Simulation summary

Compound  Functional  Remark  Valence band offset of the film with respect to the substrate [eV]  Conduction band offset of the film with respect to the substrate [eV]  experimental value
BaZnOS (010) covered by hexagonal ZnS (10-10) [4H polytype]  r2SCAN+rVV10 with HSE06 band edges  -  0.370  0.434  -
BaSb<sub>2</sub>O<sub>6</sub> (11-20) covered by SnS<sub>2</sub> (0001)  r2SCAN+rVV10 with HSE06 band edges  -  1.12  -1.47  -
LaBr<sub>3</sub> (11-20) covered by PbTe (100)  r2SCAN+rVV10 with HSE06 band edges  -  3.11  -0.913  -
SiC (110) [F-43m] covered by tetragonal GeO<sub>2</sub> (110)  r2SCAN+rVV10 with HSE06 band edges  -  -1.95  -0.420  -
FeAs<sub>2</sub> (101) covered by CaSe (100)  r2SCAN+rVV10 with HSE06 band edges  -  -0.835  0.687  -
MgB<sub>9</sub>N (0001) covered by BaSb<sub>2</sub>O<sub>6</sub> (11-20)  r2SCAN+rVV10 with HSE06 band edges  -  -3.68  -1.17  -
MgSe<sub>2</sub> (100) covered by CdTe (100)  r2SCAN+rVV10 with HSE06 band edges  -  0.369  -1.01  -
MgPdF<sub>6</sub> (01-12) covered by ZnPdF<sub>6</sub> (01-12)  r2SCAN+rVV10 with HSE06 band edges  -  -0.0238  -0.360  -
ScAlO<sub>3</sub> (001) covered by SrO (100)  r2SCAN+rVV10 with HSE06 band edges  -  0.820  -0.941  -
Fm-3m LiF(100) on Fd-3m Si(111), fit 2  r2SCAN+rVV10 with HSE06 band edges  -  -5.95  4.78  -
CaMg<sub>2</sub>N<sub>2</sub> (0001) covered by LaOBr (001)  r2SCAN+rVV10 with HSE06 band edges  -  -4.01  -2.29  -
Fm-3m NaBr(110) on Pnma LaYO3(100)  r2SCAN+rVV10 with HSE06 band edges  -  -0.810  -1.83  -
CuGaSe<sub>2</sub> (101) covered by SrCl<sub>2</sub> (110)  r2SCAN+rVV10 with HSE06 band edges  -  -3.00  2.29  -
CaMg<sub>2</sub>Sb<sub>2</sub> (10-11) covered by hexagonal BN (0001)  r2SCAN+rVV10 with HSE06 band edges  -  -3.65  0.691  -
ZnO (10-10) covered by hexagonal GaN (10-10)  r2SCAN+rVV10 with HSE06 band edges  -  0.719  1.40  the interface of GaN with ZnO: valence band offset = 0.8 eV (GaN's edge is the higher, film, ZnO grown by plasma-enhanced MBE, XPS/UPS), conduction band offset = 0.8 eV (GaN's edge is the higher, film, ZnO grown by plasma-enhanced MBE, XPS/UPS)
P-3m1 MgCl2(0001) on Pna21 ZnCl2(010)  r2SCAN+rVV10 with HSE06 band edges  -  0.00484  1.44  -
PbS (100) covered by Co<sub>3</sub>O<sub>4</sub> (100)  r2SCAN+rVV10 with HSE06 band edges  -  -2.03  0.730  -
Ta<sub>2</sub>O<sub>5</sub> (100) covered by MgF<sub>2</sub> (110)  r2SCAN+rVV10 with HSE06 band edges  -  -2.25  2.69  -
I41/amd TiO2(101) on C2/c SnNb2O6(100)  r2SCAN+rVV10 with HSE06 band edges  -  -2.72  -1.61  -
cubic PbTiO<sub>3</sub> (100) covered by MgO (100)  r2SCAN+rVV10 with HSE06 band edges  -  -1.04  2.94  -
P4/nmm SrHCl(001) on F-43m ZnS(110)  r2SCAN+rVV10 with HSE06 band edges  -  -0.426  1.21  -
hexagonal GaN (11-20) covered by RbLaO<sub>2</sub> (10-14)  r2SCAN+rVV10 with HSE06 band edges  -  -1.07  0.474  -
GaGeTe (0001) covered by MgO (100)  r2SCAN+rVV10 with HSE06 band edges  -  -1.59  4.30  -
Fm-3m MgO(100) on F-43m BeTe(110)  r2SCAN+rVV10 with HSE06 band edges  -  -0.724  3.59  -
Zn<sub>2</sub>SnO<sub>4</sub> (010) [spinel (110)] covered by MgO (100)  r2SCAN+rVV10 with HSE06 band edges  -  -0.660  3.22  -
MgTe<sub>2</sub>O<sub>5</sub> (010) covered by trigonal La<sub>2</sub>O<sub>3</sub> (01-11)  r2SCAN+rVV10 with HSE06 band edges  -  -1.12  0.879  -
Si (110) covered by AlAs (110)  r2SCAN+rVV10 with HSE06 band edges  -  -0.554  0.310  -
CuGaS<sub>2</sub> (101) covered by cubic ZnS (110), lattice match 2  r2SCAN+rVV10 with HSE06 band edges  -  -0.779  0.442  -
P63mc InN(10-10) on P63mc GaN(11-20)  r2SCAN+rVV10 with HSE06 band edges  -  0.653  -1.86  InN on GaN: Schottky barrier for electrons = 1.25 eV (300 to 400 K, InN/GaN heterojunction, nearly temperature independent, current-voltage); the interface of GaN with InN: valence band offset = 1.05 eV (in size, XPS)
KInTe<sub>2</sub> (211) covered by CaTe (100)  r2SCAN+rVV10 with HSE06 band edges  -  0.242  0.656  -
Gd<sub>3</sub>NbO<sub>7</sub> (100) covered by TiO<sub>2</sub> (101) [I4<sub>1</sub>/amd], lattice match 2  r2SCAN+rVV10 with HSE06 band edges  4f levels left out  -0.500  -1.17  -
I41/amd HfSiO4(100) on F-43m InAs(110)  r2SCAN+rVV10 with HSE06 band edges  -  -3.92  3.08  -